Ni2PtSe6 (space group R-3) | rVV10 | formation enthalpy -0.28 eV/atom
YNi3Ag2 (space group P6/mmm) | SevenNet-l3i5 (machine-learned potential) | formation enthalpy -0.10 eV/atom
Ti8CuRuRh2 (space group I4/mmm) | DFT-r2SCAN | formation enthalpy -0.51 eV/atom
ZrSnO4 (space group I-4m2) | DFT-PBEsol | formation enthalpy -2.55 eV/atom
Hf3ZrN4 (space group Pmm2) | DFT-HSE06 (remark: doubtful: it includes the strain energy of another functional's geometry) | formation enthalpy -1.77 eV/atom
Mg2Cd2Te3S (space group Pm) | DFT-PBEsol | formation enthalpy -0.64 eV/atom
Ti2IrNiCu2Al2 (space group P-4m2) | DFT-r2SCAN | formation enthalpy -0.61 eV/atom
ZrNi2P2 (space group I4/mmm) | PET-OMat-S (machine-learned potential) | formation enthalpy -0.88 eV/atom
Ag2CuSnS4 (space group Fmm2) | DFT (LDA) (remark: doubtful: it includes the strain energy of another functional's geometry) | formation enthalpy -0.29 eV/atom
La2Pt2Al (space group Immm) | DFT-PBEsol | formation enthalpy -1.01 eV/atom
AgSc2In (space group P4/mmm) | DFT-PBEsol | formation enthalpy -0.40 eV/atom
BaCaCdO3 (space group Cmcm) | DFT-PBEsol | formation enthalpy -2.09 eV/atom
ZrTi3Zn4 (space group P4mm) | DFT-r2SCAN | formation enthalpy -0.17 eV/atom
LaAg2Si2 (space group I4/mmm) | DFT (LDA) | formation enthalpy -0.54 eV/atom
InGa3PAs3 (space group P3m1) | DFT-HSE06 | formation enthalpy -0.40 eV/atom
In2Al5P3Bi4 (space group R3m) | r2SCAN+D3(BJ) | formation enthalpy -0.12 eV/atom
Sr2MnSO6 (space group Fm-3m) | DFT-PBEsol (remark: not the ground state) | formation enthalpy -1.98 eV/atom
HgSnBi2 (space group I-42d) | PET-OMAD-S (machine-learned potential) | formation enthalpy 0.14 eV/atom
Ti2W2GeSi (space group P4mm) | LAK (remark: doubtful: it includes the strain energy of another functional's geometry) | formation enthalpy -0.31 eV/atom
Sr4PdPt3As4 (space group C2) | optB88-vdW (remark: doubtful: it includes the strain energy of another functional's geometry) | formation enthalpy -1.03 eV/atom
RuNi2Al3 (space group P-3m1) | SevenNet-l3i5 (machine-learned potential) | formation enthalpy -0.71 eV/atom
SnSi5C6 (space group P31m) | DFT-HSE06 (remark: doubtful: it includes the strain energy of another functional's geometry) | formation enthalpy -0.09 eV/atom
SrCu2O2 (space group I41/amd) | DFT-PBEsol | formation enthalpy -1.40 eV/atom
Ca2Ru4Ge2AsP (space group Amm2) | SCAN+rVV10 | formation enthalpy -0.78 eV/atom